{"formula": "trigonal In2AlP2As", "sg": "P3m1", "case": "ε_biax = -1.5% in the (0001) plane", "xc": "GW (G0W0@PBE)", "computed smallest direct gap [eV]": 1.446}